When the (0001) surface of Ba8Pt8MoTe7O48 [P312] is calculated with r2SCAN (remark: may be polar), the E_surf is 1.70 J m⁻².

When the hafnium triselenide(102) surface [#11] is calculated with r²SCAN+D4, the E_surf is 0.29 J m⁻².

We ran r2SCAN on the BeAl2SiN4(100) surface [#31] and found that its E_surf is 2.47 J m⁻².

We ran r²SCAN+rVV10 on the Zr4O(2-1-16) surface [#148] and found that its E_surf is 2.06 J m⁻².